| compound | case | theory | remark | result |
|---|---|---|---|---|
| beta-silicon nitride | C substituting for Si adjacent to Ti substituting for Si (CSi–TiSi), charge +1, C1 symmetry, local vibrational mode: the 2nd highest of 2 | DFT-r2SCAN | - | wave number within the harmonic approximation 1267 cm⁻¹; harmonic vibrational wavenumber after ¹²C → ¹³C isotopic substitution of the defect's C 1237 cm⁻¹ |
| Al in place of Hf paired with a vacancy of O at the 180° domain wall on (100) in polar orthorhombic (Pca21) Hf0.5Zr0.5O2 | with the tetragonal pattern reversed and the polar layers in register, cations ordered in planes that alternate along c, charge +1, defect at (0, 0, 0) and (-0.25, -0.25, -0.25) of the non-polar parent's cell, 3-fold O site, one defect per 51 Å² of wall, wall moving with oxygen crossing the cation plane | r²SCAN on r²SCAN+rVV10 geometries | not checked against measurements | clean-wall barrier for an equal wall area 0.105 eV |
| bare (110) face of RuAl | O atom (bonded to N, and to Ru of the surface) of intact adsorbed N2O, coverage 1.00 per nm² | PBEsol ΔSCF on r²SCAN+rVV10 geometries | its lab check passed, but had no case like this; at best metastable, as a reacted form is lower | oxygen 1s electron binding energy below the Fermi level after calibration against a single experimental peak 530.51 eV |
| monoclinic (P21/c) HfO2 with Ni on 6.25% of the cation sites and compensating vacancies on 3.12% of the O sites | stress-free, one quasi-random Hf30Ni2O62 cell | DFT-PBEsol | not checked against measurements | shortest lattice parameter of the pseudocubic cell 5.101 angstrom; intermediate axis length of the pseudocubic unit cell 5.153 angstrom; largest of the three pseudocubic cell lengths 5.275 angstrom |